Simulation summary

With HSE06 ΔSCF on r²SCAN geometries, we obtain for a Ga atom (neighbours O at 1.89, 1.91, 1.92, 1.98 and 1.99 Å; nearest metal Ga at 2.94 Å) in amorphous indium-gallium oxide (1:2 In:Ga) (defect-free, melt-quenched sample 6) (remark: not checked against measurements; a learned potential made the glass) a Ga 2p core-level shift (CLS) from the mean Ga binding energy in the pristine film of -0.54 eV.